Calculations on α-PbO [P4/nmm] with RPA@r²SCAN yield an E_f of -1.22 eV per atom. As measured, it has a formation enthalpy of -219.1 kJ/mol (red tetragonal).

With r2SCAN, we obtain for the barium nickel zinc silicide Ba2NiZn3Si2 [P3m1] an E_f of -0.28 eV per atom.